{"compound": "rock salt titanium carbide", "space_group": "Fm-3m", "system": "P-on-Ti substitution (P_Ti)", "method": "PBEsol", "remark": "not checked against measurements", "diagonal component of the isotropic elastic dipole tensor, P11 = P22 = P33 (positive for lattice expansion) [eV]": -4.7}
{"compound": "zinc blende gallium arsenide", "space_group": "F-43m", "system": "Zr-on-Ga substitution (Zr_Ga), minimum-energy configuration at every charge state", "method": "HSE06", "elastic dipole P at charge +1, Fermi level at the valence band maximum, with Pij = P δij (positive for expansion of the host) [eV]": 6.5}
{"compound": "body-centered cubic niobium", "system": "substitutional Rh impurity (Rh_Nb)", "method": "PBEsol", "remark": "this method missed its lab check", "diagonal component of the isotropic elastic dipole tensor, P11 = P22 = P33 (positive for lattice expansion) [eV]": -5.8}
{"compound": "zinc blende aluminum arsenide", "system": "interstitial In (In_i), lowest-energy state along the hop path", "method": "r2SCAN", "remark": "a rival form or path lies close; not checked against measurements", "elastic dipole P at charge +1, Fermi level at the valence band maximum, with Pij = P δij (positive for expansion of the host) [eV]": 11.8}
{"compound": "rock-salt TaC", "space_group": "Fm-3m", "system": "Fe on Ta's site", "method": "r2SCAN", "remark": "not checked against measurements", "diagonal component of the isotropic elastic dipole tensor, P11 = P22 = P33 (positive for lattice expansion) [eV]": -3.4}
{"compound": "zinc blende gallium phosphide", "space_group": "F-43m", "system": "Te-on-P substitution (Te_P), minimum-energy configuration at every charge state", "method": "DD-r²SCAN", "remark": "not checked against measurements", "elastic dipole P at charge +1, Fermi level at the valence band maximum, with Pij = P δij (positive for expansion of the host) [eV]": 9.2}
{"compound": "zinc blende indium phosphide", "space_group": "F-43m", "system": "Fe-on-In substitution (Fe_In), minimum-energy configuration at every charge state", "method": "DD-r²SCAN", "elastic dipole P at charge 0, with Pij = P δij (positive for expansion of the host) [eV]": -5.5}
{"compound": "zinc blende ZnS", "space_group": "F-43m", "system": "interstitial Ru (Ru_i), lowest-energy state along the hop path", "method": "r2SCAN", "remark": "not checked against measurements", "elastic dipole P at charge 0, with Pij = P δij (positive for expansion of the host) [eV]": 6.4}
{"compound": "cubic boron arsenide", "space_group": "F-43m", "system": "interstitial Ru (Ru_i), lowest-energy state along the hop path", "method": "PBEsol", "remark": "not checked against measurements", "elastic dipole P at charge 0, with Pij = P δij (positive for expansion of the host) [eV]": 13.1}
{"compound": "fcc cobalt", "system": "substitutional Ga impurity (Ga_Co)", "method": "RPBE", "remark": "this method missed its lab check", "diagonal component of the isotropic elastic dipole tensor, P11 = P22 = P33 (positive for lattice expansion) [eV]": 3.0}
{"compound": "sphalerite-type cadmium telluride", "system": "Na-on-Cd substitution (Na_Cd), minimum-energy configuration at every charge state", "method": "HSE06", "remark": "not checked against measurements", "elastic dipole P at charge -1, Fermi level at the valence band maximum, with Pij = P δij (positive for expansion of the host) [eV]": 1.9}
{"compound": "zinc-blende ZnSe", "space_group": "F-43m", "system": "Li on Zn's site, in its lowest form at each charge", "method": "r2SCAN", "remark": "not checked against measurements", "elastic dipole P at charge -1, Fermi level at the valence band maximum, with Pij = P δij (positive for expansion of the host) [eV]": -0.4}